Compound & Symmetry & Case & Method & Formation energy [eV] \\
\hline
Heusler Co2MnGa & Fm-3m, No. 225 & neutral Mn-on-Ga antisite, 32 atoms per supercell, pure elements as reference & PET-OMat-S (machine-learned potential) & 0.97 \\